Calculated properties

| compound | system | functional | remark | m*_opt (holes) [m_0] | ωp (unscreened) [eV] |
|---|---|---|---|---|---|
| 2H-MoSe2:Nb (P63/mmc, [Nb] = 6.7×10²⁰ cm⁻³, 4.17% of Mo sites) | ordered uncharged dopants in a bulk layered crystal, r2SCAN+rVV10-optimized lattice of the undoped material, spin-orbit effects ignored | TASK on r2SCAN+rVV10 geometries | the same calculation in HSE06 missed its lab check; the sampled k-points may miss some valleys | 1.01 | 0.959 |
| 4H-SiC (P63mc) with a substitutional Al concentration of 3.0×10²¹/cm³ (6.25% of Si lattice sites) | periodic neutral impurity centers of 3m symmetry, hexagonal site with a first shell of 4 C, pristine r2SCAN lattice vectors, non-SOC calculation | TASK on r2SCAN geometries | the same calculation in HSE06 missed its lab check; another form is close in energy, and other methods may prefer it; the mass is rough, as the band is strongly mixed | 1.32 | 1.78 |